First-principles data

crystal & symmetry & case & method & remark & result \\
\hline
arsenopyrite-type FeAsSe & - & - & r²SCAN & - & electron effective mass 2.44 electron masses \\
Sc2RhIn8 & P4/mmm & neutral In vacancy (site 3 of 3), 33-atom cell & BLYP & - & density of states within about 0.4 eV of the Fermi level 0.426 states/eV per atom \\
Zn$_{5}$STe$_{4}$ & Imm2, no. 44 & - & MACE-MPA-0 (machine-learned potential) & - & shear modulus (Hill average) 21.72 GPa; Young's modulus (Hill average) 56.33 GPa; Poisson's ratio (Hill average) 0.296; longitudinal speed of sound in a polycrystal 3.798 km/s; transverse speed of sound in a polycrystal 2.043 km/s; elastic Debye temperature 224.3 K \\
InGa2AlS6 & C2/c & (001) surface, 6.2 Å film & r²SCAN+SOC & - & electron affinity 4.19 eV \\
Cd$_{2}$PbGeP$_{4}$ & I-4, no. 82 & - & r²SCAN & - & electron effective mass 0.04 electron masses \\
K2FeRuO6 & R3m & - & r²SCAN & - & computed band gap 0.00 eV \\
La$_{5}$Ag & P4/mmm, no. 123 & Zn incorporated on the Ag sublattice (Zn$_{Ag}$), 1 in 4 & PET-MAD-S 1.6 (machine-learned potential) & doubtful: it relaxed to a cell whose proportions differ from the given one's by over 8% & substitution energy -0.19 eV \\
CsBH$_{4}$ & - & (001) film, about 14 Å thick (on the ordered crystal's own axes) & HISS & - & computed band gap 7.25 eV \\
(010) CdHgZn$_{2}$Te$_{4}$ surface & Cm, no. 8 & 8.8 Å film & HSE06 & - & ionization energy 5.74 eV \\
GaSF & - & Ge incorporated on the Ga sublattice (Ge$_{Ga}$) in a sheet, 1 in 12 & r²SCAN & - & net spin moment of the cell 1 μB; largest spin moment on one atom 0.179 μB \\
In$_{2}$Al$_{3}$P$_{3}$As$_{2}$ & Cm, no. 8 & - & SevenNet-l3i5 (machine-learned potential) & - & formation energy -0.44 eV per atom \\
(010) Ir$_{3}$B$_{2}$ surface & Fdd2, no. 43 & 6.0 Å film & HSE06 & doubtful: it includes the strain energy of another functional's geometry & surface energy 2.97 J/m² \\
(001) Ca$_{3}$Pd$_{2}$As$_{4}$ surface & C2/m, no. 12 & 16.1 Å film & GGA-PBEsol & - & surface energy 0.75 J/m² \\
(010) K$_{2}$HgTe$_{2}$ surface & C2/m, no. 12 & 10.6 Å film & MS-PBEl & doubtful: it includes the strain energy of another functional's geometry & surface energy 0.08 J/m² \\
V$_{6}$PtIn & Pm-3, no. 200 & Au incorporated on the Pt sublattice (Au$_{Pt}$), 1 in 4 & HSEsol & - & density of states within about 0.4 eV of the Fermi level 0.732 states/eV per atom \\
(100) YIr$_{3}$ surface & C2/m, no. 12 & 12.9 Å film & r²SCAN+rVV10 & - & surface energy 2.43 J/m² \\